(110)-oriented Ta2NbMo3 surface in P4/mmm, 9.0 Å film by r2SCAN => electron work function 4.6 eV
Nb2Mo3N5 in P-6m2, point defect C_N (site 3 of 3), 1 in 20 by HSEsol => density of electronic states g(E) within roughly 0.4 eV on either side of the Fermi level 0.340 states/eV per atom
RbNa5As2 in Immm, (010) surface, 8.9 Å film by r2SCAN => ionization energy 2.6 eV
Cs4Ba2Cl4IBr3 in Amm2 by HSE06 => conduction-band effective mass 0.41 m0